Calculated properties

Within LAK on r²SCAN geometries, an In atom (bonded to 6 O; 3.89 Å from the defect) at interstitial H (charge -1; as H on metal; nearest metals Zn at 1.7 Å, In at 1.8 Å, Ga at 2.5 Å, Zn at 3.3 Å and Zn at 3.3 Å) in non-crystalline InGaZnO4 formed by cooling at 270 kelvin per picosecond (remark: such values missed their lab check, which had only other elements; a learned potential made the glass; usually not the lowest form at this charge) is found to have a quadrupole coupling C_Q of ¹¹⁵In of 209 MHz.